compound & space group & theory & ΔE_f [eV per atom] \\
\hline
CsRbSr2Bi2 & P4mm & DFT-LDA & -0.75 \\
CdSnF6 & Fm-3m & PET-MAD-S 1.6 (machine-learned potential) & -2.64 \\